LaAgCuGe2 (I-4m2), neutral Ag-on-Cu antisite, 25-atom cell, from the pure elements; PBEsol; defect formation energy: 0.04 eV
Sn6Ge9Si (Cm), neutral Sn vacancy (site 1 of 6), 32-atom cell, from the pure elements; TPSS (remark: doubtful: it includes the strain energy of another functional's geometry); defect formation energy: 0.57 eV
Ba3 Cu4 P4 (P3̄m1), Pᵢ⁰, 33-atom cell, from the pure elements; HSE06 (remark: doubtful: it includes the strain energy of another functional's geometry); defect formation energy: -0.46 eV
NiSi2 (Fm-3m), neutral Si vacancy, 24-atom cell, Si-rich; LDA (remark: doubtful: it includes the strain energy of another functional's geometry); defect formation energy: 1.10 eV